Computed values

PBEsol on HSE06 geometries gives Ga incorporated on the Al sublattice complexed with Y incorporated on the Al sublattice in alpha-alumina (R-3c) (charge +1, spin 1/2, about C1 symmetry, nucleus: Al with 6 O at 1.84 to 1.98 Å, 1.87 Å from the atom with the most spin) (remark: the isotropic part lacks core polarization) a ²⁷Al Fermi contact coupling A_iso of -13.8 MHz and a ²⁷Al dipolar hyperfine coupling b (A∥ = a_iso + 2b) of 0.53 MHz.

DD-PBE0 on HSE06 geometries gives B incorporated on the Al sublattice complexed with interstitial H in wurtzite aluminum nitride (P63mc) (charge 0, spin 1/2, about Cs symmetry, nucleus: Al with 4 N at 1.88 to 1.92 Å and 1 B at 2.46 Å, 2.46 Å from the atom with the most spin, mean of 2 alike) (remark: this charge is never the stable one; the isotropic part lacks core polarization) a ²⁷Al Fermi contact coupling A_iso of -8.54 MHz and a ²⁷Al dipolar hyperfine coupling b (A∥ = a_iso + 2b) of 4.85 MHz.